compound	symmetry	system	method	remark	result
Si-I	-	substitutional Au dopant paired with a substitutional Se dopant, charge +2, spin 1/2, about Cs symmetry, nucleus: Si with 4 Si at 2.35 to 2.36 Å, 3.76 Å from the atom with the most spin, mean of 2 alike	DFT-HSE06	the isotropic part lacks core polarization	weakest principal silicon-29 hyperfine coupling -11.2 MHz; ²⁹Si hyperfine parameter A_2 (principal values ordered by magnitude) -11.8 MHz; silicon-29 hyperfine interaction along the principal axis of strongest coupling -26.0 MHz
amorphous In2O3	-	In atom (bonded to 4 O; 2.78 Å from the defect) at interstitial H (charge -1; as H on metal; nearest metals In at 1.9 Å, In at 2.8 Å, In at 2.8 Å, In at 3.1 Å and In at 3.5 Å)	LAK on r2SCAN geometries	such values missed their lab check, which had only other elements; a learned potential made the glass; usually not the lowest form at this charge; the sign means little, as η is near 1	¹¹⁵In NMR quadrupolar coupling parameter C_Q -286 MHz
ML MoS2 with 1/16 of its upper-layer S sites vacant	-	etch step COF2(g) → COF (near the surface, with no covalent bond to it) + F (on 3 Mo) (COF2 breaking its C-F bond), cell area 1.40 nm²	HSE06-D3(BJ)//r2SCAN+rVV10	its electronic state is in doubt; its k-points omit Γ, so the gap may be too wide	calculated energy gap E_g of the thin slab with its surface states at the transition state 1.16 eV
amorphous In-Ga-Zn oxide (In:Ga:Zn = 2:1:2)	-	O atom (bonded to 2 In and 1 Ga; 3.32 Å from the defect) at an O vacancy holding one H (charge +1; as H on metal; the missing O was bonded to 1 In and 3 Zn; nearest metals Zn at 1.9 Å, Zn at 2.3 Å, Zn at 2.5 Å, In at 2.8 Å and Zn at 3.8 Å)	LAK on r2SCAN geometries	such values missed their lab check; a learned potential made the glass	¹⁷O C_Q 4.12 MHz
α-cristobalite SiO2(101) surface with 4.9 single silanol groups/nm²	-	reaction O-AlCl2* + H2O2 → O-AlCl(OOH)* + HCl (co-reactant's ligand exchange; following O-H* + AlCl3 → O-AlCl2* + HCl; the grafted Al is bonded to one O and one OH of the surface), cell area 1.63 nm²	r2SCAN+rVV10	-	Al–O interatomic distance for the new bond in the product structure 1.77 angstrom
monoclinic HfO2	-	Rh atom occupying a Hf lattice site, charge -2, spin 1/2, about C1 symmetry, nucleus: O with 2 Hf at 2.00 to 2.09 Å and 1 Rh at 2.12 Å, 2.12 Å from the atom with the most spin	PBEsol on HSE06 geometries	-	¹⁷O A_iso -21.2 MHz; electron–nuclear dipolar coupling constant T for ¹⁷O (A∥ = A_iso + 2T) -2.95 MHz; ¹⁷O nuclear quadrupole coupling e²Qq/h -3.43 MHz; spin density integrated over the atom's Voronoi cell 0.020 electrons
pristine rutile TiO2(110)	-	C atom (in C5HF6O2; bonded to O and 2 C; one of 2 alike) of reacted hexafluoroacetylacetone (enol) (split into C5HF6O2 (on Ti) and H (on O)), coverage 0.87 × 10¹⁴ cm⁻²	r2SCAN on r2SCAN+rVV10 geometries	other products may be lower	ground-state QTAIM charge of C 0.86 e; Bader charge on core-ionised C, counting the hole's positive charge -0.25 e; Bader electrons gained by the adsorbate upon core-hole creation (overestimates the charge transfer) 0.24
hexagonal MoC	P-6m2	Ge diffusing by the vacancy mechanism, Mo-site substitutional–vacancy pair, vacancy also on the Mo site	DFT-r2SCAN	not checked against measurements	solute–vacancy binding energy (positive = attractive) 0.83 eV
LaF3(0001)	-	ligand transfer F* + AlCl(CH3)2 → CH3* + AlFCl(CH3), which hands CH3 to a top La atom (originally bonded to 9 F; already with 1 CH3 in place of as many F), 1.33 nm² cell	rev-vdW-DF2//r2SCAN+rVV10	r2SCAN+rVV10 missed its lab check on barriers; a higher saddle may lie on the way; a lower path may exist; the ligand ends on another atom	overall energy barrier, desorption included (largest energy rise from any state to any later state) 2.53 eV
tetragonal TiSrO3	I4/mcm	Ni atom occupying a Ti lattice site, charge -2, spin 1, about C4h symmetry, nucleus: Ni with 6 O at 2.04 Å, part of the defect and with the most spin	DFT-HSE06	transition-metal guests' couplings missed their lab check; some of the distortion may be the host's own; the orbital term is left out, and may be large	axial nickel-61 hyperfine coupling constant b (convention A∥ = a + 2b) -0.02 MHz
an O vacancy holding one H in amorphous In-Al-Zn oxide (In:Al:Zn = 3:1:2)	-	mean over sites	DFT-HSE06	a learned potential made the glass; not checked against measurements	reaction energy per H for filling the vacancy from H2 gas (negative = favorable), charge state 0 when empty and +1 when filled, Fermi level at the CBM -0.54 eV; reaction energy per H for filling the vacancy from H2 gas (negative = favorable), charge state +2 when empty and +1 when filled, Fermi level at the CBM -0.16 eV
cubic ordered ZnSe0.25S0.75	P-43m	Ta interstitial defect, ordered structure, atoms exchanged with the bulk elements	rev-vdW-DF2 with HSE06 band edges	a lower state may be missing; not checked against measurements	defect formation energy with E_F halfway between the VBM and CBM 4.10 eV; preferred defect charge q with the electron chemical potential at mid-gap 2 e
Cl interstitial in amorphous In-Ga-Zn-O (In:Ga:Zn = 3:2:1)	-	where at net charge -1 it sits as a chloride ion forming 2.48 Å, 2.60 Å and 2.77 Å Cl–In bonds, electron chemical potential at the CBM, referred to (1/2)Cl2	HISS	a learned potential made the glass; not checked against measurements; one site in one model	charged-state formation energy (q = -1) -1.00 eV
wurtzite ZnO	P63mc	Al on Zn's site next to a vacancy of Zn, charge -1, C1 symmetry, local vibrational mode: the 7th highest of 7 found about its light atoms, in a phonon gap	DFT-r2SCAN	the defect has a further local mode, which wasn't calculated	fractional contribution of the defect's aluminum atom to the kinetic energy of the mode 0.30; fractional contribution to the mode's kinetic energy from the larger contributor of 2 oxygen atoms 1.80 Å from the defect's aluminum 0.15; fraction of the mode's kinetic energy on one O atom 1.79 Å from the defect Al atom 0.12; fraction of the mode's kinetic energy on an O atom 1.80 Å from the defect's Al (smaller fraction of 2 such atoms) 0.07; squared amplitude of the normalized mass-weighted eigenvector on a nearby Zn atom (larger value of 2 such atoms) 0.07; modal KE fraction (nearby Zn, lower value of 2) 0.06
free-standing ZrO2 slab (parent phase: polar orthorhombic Pca21, orientation: (011), cation layers: 8)	-	polar axis [001], positive face: F⁻ added, negative face: O → F, 2 each per 38 Å²	r2SCAN+rVV10	not checked against measurements; the bare film is only metastable; it may have no barrier to the lower form; only metastable	ionisation energy minus that of the adsorbate-free film (taken from the bulk valence band edge, mean of both sides) -0.05 eV
NbN/o-HfO2/NbN stack in short circuit ((001)-oriented Pca2_1 film, N-terminated (111) electrodes)	-	8 cation monolayers, rocksalt NbN epitaxially strained to the ferroelectric, atomically sharp interfaces, monodomain, P referenced to the Fm-3m fluorite phase	RPBE on r2SCAN+rVV10 geometries	the same calculation in HSE06 missed its lab check; an electrode reconstructed	Φ_p (P pointing toward the interface) 0.56 eV
polar o-HfO2 co-doped on the cation sublattice with La (6.25%) and Nb (6.25%)	-	(001) film, +2% biaxial strain, Hf28La2Nb2O64 SQS cell, homogeneous polarization switching with polar and spacer layers interchanged	DFT-PBEsol	the same calculation in r2SCAN+rVV10 missed its lab check; real films switch at far lower fields	ideal coercive field from the steepest point of the switching energy profile, forward 23.8 MV/cm; homogeneous-switching coercive field from the path's steepest slope, backward 24.9 MV/cm
amorphous InGaO_x (In/Ga = 2/1)	-	O atom (neighbours In at 2.03 Å (which has 4 O), In at 2.04 Å (4 O), In at 2.12 Å (6 O); 1.82 Å from the defect) at an O vacancy (charge +2; the missing O was bonded to 3 In and 1 Ga; nearest metals In at 2.3 Å, Ga at 2.4 Å, In at 2.5 Å, In at 3.2 Å and Ga at 3.5 Å)	HSE06 on r2SCAN geometries	such values missed their lab check; a learned potential made the glass	¹⁷O C_Q 5.63 MHz; η (EFG) 0.29
clean C54-TiSi2(001) slab	-	O atom (bonded to C, and to Ti of the surface; one of 4 alike) of intact adsorbed dicobalt hexacarbonyl tert-butylacetylene, coverage 0.64 × 10¹⁴ cm⁻²	r2SCAN ΔSCF on r2SCAN+rVV10 geometries	its lab check passed, but had no case like this; the thin slab distorts; the surface is metastable, as it has a lower form; partly dissociated, with a bond stretched by over 18%	E_B(O 1s) (E_F = 0, calibrated to one experimental line) 530.69 eV
amorphous InGaZnO_x (In/Ga/Zn molar ratio 1/3/6)	-	O atom (neighbours Ga at 1.86 Å (which has 4 O), Ga at 1.87 Å (3 O), Zn at 1.96 Å (5 O); 3.31 Å from the defect) at an O vacancy holding one H (charge 0; as H on metal; the missing O was bonded to 1 In, 1 Ga and 1 Zn; nearest metals Ga at 2.1 Å, Zn at 2.2 Å, In at 2.2 Å, Zn at 3.3 Å and Zn at 3.5 Å)	DFT-r2SCAN	not checked against measurements; a learned potential made the glass; it may ionize in a larger cell; this form is never the stable one in HSE06	oxygen-17 isotropic hyperfine coupling (HFC) -81.0 MHz; ¹⁷O hyperfine principal value (smallest in magnitude) -72.0 MHz; intermediate-magnitude principal value of the ¹⁷O hyperfine tensor -73.0 MHz; largest-magnitude principal value of the ¹⁷O hyperfine tensor -97.0 MHz
V on W's site in amorphous W4N	-	mean over sites	PBEsol on r2SCAN geometries	not checked against measurements; a learned potential made the glass	E_sub with μ_V and μ_W set to the bulk elements -0.57 eV
H-capped InP(001)-2×2	-	neutral Se atom on P's site, one H atom per surface dimer, 1.39 nm² supercell	r2SCAN+rVV10	-	average selenium–host bond length (selenium in the third atomic layer) 2.69 angstrom; average selenium–host bond distance in the fifth atomic layer 2.73 angstrom; mean length of the Se atom's bonds to the host (in the seventh atomic layer) 2.73 Å; mean selenium–host bond length in the ninth atomic layer 2.72 angstrom
SiF3I* → SiF3* + I* on Co/Si-terminated CoSi2(110)	-	-	RPBE//rev-vdW-DF2	-	TS energy vs. gas-phase reactant 0.60 eV
reaction Al(CH3CH(CH2)CH3)3(g) + 1/3 [CuCl]3(g) → Cu(s) + Al(CH3CH(CH2)CH3)2Cl(g) + CH3C(CH2)CH3(g) + 1/2 H2(g)	-	-	CCSD(T) with measured sublimation enthalpies	-	reaction enthalpy ΔH at T = 298 K -0.48 eV